First-principles data

When monoclinic P21/c ZrO<sub>2</sub> co-doped with Sr (3.12%) and Ta (6.25%) on the cation sublattice (no applied stress, one SQS realization with cell contents Zr<sub>29</sub>Ta<sub>2</sub>SrO<sub>64</sub>) is calculated with HSE06 (remark: not checked against measurements), the mean optical permittivity is 4.52. We ran ωB97X-D3(BJ) on the gas-phase reaction Mo(MeCp)(CO)(NO) + B(OH)(OSiH3)2 → MoH(OB(OSiH3)2)(MeCp)(CO)(NO) (second reactant: a molecular model of boron's hydroxyl; surface modeled: silica) and found that its H-O distance (broken bond, in the product) is 3.53 Å, its H-O Mayer bond order (broken bond, in the product) is 0.00, its Mo-H distance (new bond in the product) is 1.69 Å, its Mo-H Mayer bond order (new bond in the product) is 0.77, its Mo-O distance (new bond in the product) is 2.05 Å and its Mo-O Mayer bond order (new bond in the product) is 0.60.